First-principles data

formula & symmetry & system & theory & remark & result & observed \\
\hline
Y$_{3}$ZrCo$_{6}$Al$_{2}$ & #160 & - & PET-OMat-S (machine-learned potential) & - & cell volume per atom 15.6 Å^3/atom & - \\
CsBaBr$_{3}$ & #140 & - & LDA & - & formation energy -2.44 eV atom⁻¹ & - \\
Sb5AlN3P3 & P3m1 & - & HSE06 & - & formation energy 0.32 eV atom⁻¹ & - \\
Cd5OTe4 & I-4m2 & - & RS-DDH & - & theoretical bandgap 1.11 eV & - \\
Cd2MgS2Te & Imm2 & - & PBEsol & - & K$_{0}$ 51 GPa & - \\
rutile SnO2 & P42/mnm & +3.6% uniaxial strain along [001], other dimensions held & WC & - & theoretical lowest direct bandgap 0.447 eV & SnO2 (P42/mnm): band gap = 3.5 eV (n-type electrode) \\
HfTaWMo & Cmm2 & - & PBEsol & - & minimum optical phonon frequency ω$_{min}$ at the Γ point (imaginary modes negative) 75.85 1/cm; electron-phonon coupling constant λ 0.703; electron mean free path λ (300 K) 5.009 nm & - \\
Nb$_{2}$O$_{2}$IBr$_{3}$ & #1 & - & r²SCAN+D3(BJ)-ATM & doubtful & electron effective mass m* 0.92 m0 & - \\
CuAuF$_{4}$ & #12 & - & HSE06+D3(BJ) & - & theoretical bandgap 2.54 eV & - \\
BiAlO$_{3}$ & #167 & - & HSE06 & - & theoretical bandgap 3.58 eV & - \\
Ga$_{5}$PSb$_{4}$ & #44 & - & HSE06 & - & theoretical bandgap 0.74 eV & - \\
Ti$_{3}$In & #139 & ε_[001] = -1%, uniaxial & MACE-MPA-0 (machine-learned potential) & without LO-TO splitting & ω$_{max}$(Γ) 191 1/cm & - \\
hexagonal tungsten silicide & #180 & ε_[11-20] = -0.8%, uniaxial & SCAN & - & strain energy 1.139 meV per atom; longitudinal stress in uniaxial tension (+) or compression (−) -3.347 GPa & - \\
BaMgGa & #129 & - & PBEsol & - & room-temperature resistivity 74.7 uOhm cm & - \\
RuPt2Al4 & R-3m & +2% uniaxial strain along [0001] & r²SCAN & - & electronic density of states near the Fermi level (within about 0.2 eV) 0.243 states/eV per atom; strain energy 4.318 meV per atom; longitudinal stress in uniaxial tension (+) or compression (−) 4.531 GPa & - \\
AlB$_{4}$N$_{5}$ & #82 & under 6 GPa pressure & r²SCAN & without LO-TO splitting & ω$_{max}$(Γ) 1066 1/cm & - \\